Computed values

formula	system	functional	remark	¹⁷O QCC (C_Q) [MHz]
amorphous InGaZnO$_{4}$	O atom (bonded to 2 In and 2 Zn; 3.12 Å from the defect) at an O vacancy holding two H (charge +2; as one H on metal and a hydroxyl; the missing O was bonded to 3 In and 1 Zn; nearest metals In at 2.0 Å, In at 2.3 Å, In at 2.4 Å, Zn at 2.4 Å and Zn at 3.0 Å)	HSE06 on r²SCAN geometries	such values missed their lab check; a learned potential made the glass	4.28